glassy InGaZnO$_{4}$, reaction Zn-O + H2 → Zn-H + H-O of one molecule with one Zn-O bond, at one 1.97 Å bond picked for a low transition state, with the attacked Zn bonded to 4 O, and the leaving O to 2 Zn and 2 In at angles of 84°, 113° and 166° to the bond, in the product by r2SCAN+rVV10 (remark: a learned potential made the glass; other bonds change too; reducing the cations instead may be far more favourable) -> separation between the Zn under attack and the departing O 3.00 Å, Zn–H distance (attacked atom to the molecule's attacking atom) 1.65 Å, H(attacking)–H(transferred) distance 2.20 Å, leaving O–transferred H separation 0.99 Å